Simulation summary

Q: What does r2SCAN give for a substitutional fluorine impurity at the carbon site complexed with a substitutional titanium impurity at the silicon site in 4H-silicon carbide (most favourable atomic arrangement for each defect charge) (remark: its two charges lie on unlike sites or axes; not checked against measurements)?
A: The (+1/0) CTL above the VBM is 1.65 eV, the d(E$_{T}$ − E$_{V}$)/dp, +1/0 level is 14 meV/GPa and the d[E$_{C}$ − ε(+1/0)]/dP is -12 meV/GPa.

Q: What does r2SCAN give for a substitutional yttrium impurity at the zirconium site complexed with hydrogen at an interstitial site in HZO in Pc (alloy with ordered site occupancies, energetically preferred defect structure taken separately for each charge) (remark: not checked against measurements)?
A: The (0/-2) CTL above the VBM is 3.21 eV, the d(E$_{T}$ − E$_{V}$)/dp, 0/-2 level is 5 meV/GPa and the d[E$_{C}$ − ε(0/-2)]/dP is 8 meV/GPa.

Task: estimate the r2SCAN result for a substitutional carbon impurity at the oxygen site complexed with a substitutional tin impurity at the hafnium site in monoclinic hafnia (O site with 4 Hf ligands, mean bond length 2.20 Å, net spin moment 2 μB when the charge is 0 and 1 μB when it is -1, metastable geometry at charge 0) (remark: one charge is never the lowest (negative U); this method missed its lab check).
Answer: (0/-1) CTL above the VBM 1.86 eV and (0/-1) CTL below the CBM 2.72 eV

Q: What does DD-r²SCAN give for interstitial Ta in alpha-Al2O3 in R-3c (net spin 2 μB at charge -1 and 1 μB at charge -2, in a metastable form at charge -1) (remark: one charge is never the lowest (negative U))?
A: The (-1/-2) CTL above the VBM is 7.22 eV and the (-1/-2) CTL below the CBM is 2.93 eV.